Simulation summary

AgMo₅ (C2/m) | r2SCAN+SOC | near-Fermi-level density of states (DOS, window half-width ≈ 0.4 eV): 0.630 states/eV per atom